* tetragonal ordered Hg<sub>0.25</sub>Cd<sub>0.75</sub>Te (space group I-42m): DFT-PBEsol atomic volume 34.3 Å^3/atom
* Sc3CuO6 (space group P-1): DFT-r2SCAN average electron effective mass 1.59 m₀
* rhombohedral Ba<sub>2</sub>MgV<sub>2</sub>O<sub>8</sub> (space group R-3m): DFT-PBEsol lowest zone-center optical phonon frequency (negative if imaginary) -113.0 cm^-1, direction-averaged optical dielectric constant 4.147, direction-averaged n(0) 2.037, Δn (n<sub>e</sub> − n<sub>o</sub>) 0.048
* rhombohedral CaMgS<sub>2</sub>O<sub>8</sub> (space group R-3): DFT-PBEsol bulk elastic modulus 66 GPa
* trigonal LiSnGaF<sub>6</sub> (space group P312): DFT-PBEsol bulk elastic modulus 63 GPa
* trigonal GeGaAsSe (space group P3m1): rev-vdW-DF2 (remark: doubtful: the gap is so narrow that the bands may be inverted) m<sub>h</sub>* (harmonic average over directions) 0.176 m₀
* orthorhombic Mn<sub>2</sub>C (space group Pnnm): DFT-HSE06 (remark: doubtful) mean density of states in a window of roughly ±0.4 eV centred on E<sub>F</sub> 0.233 states/eV per atom, spin polarization ratio near the Fermi energy -46.47 %, largest local spin magnetic moment μ<sub>spin</sub> 3.129 μB
* orthorhombic Ir<sub>5</sub>Al<sub>3</sub> (space group Cmmm): WC mean density of states in a window of roughly ±0.2 eV centred on E<sub>F</sub> 0.756 states/eV per atom
* L12 Ni3Ge (space group Pm-3m), -4.5% biaxial strain in the (111) plane, other dimensions held: DFT-r2SCAN (remark: doubtful: the average over energy may be far from the value at the Fermi level itself, and can even change the other way) mean density of states in a window of roughly ±0.2 eV centred on E<sub>F</sub> 0.511 states/eV per atom
* LiHgBiF6 (space group P3): DFT-PBEsol (remark: doubtful: two programs disagree under PBEsol) total (electronic + ionic) dielectric constant 29.1
* trigonal TiV<sub>2</sub>CN<sub>2</sub> (space group P-3m1), same cell size and shape as TiNb<sub>2</sub>CN<sub>2</sub>: HSEsol theoretical E<sub>gap</sub> 0.00 eV
* monoclinic GeSi<sub>5</sub> (space group P2/m): DFT-r2SCAN bulk elastic modulus 94 GPa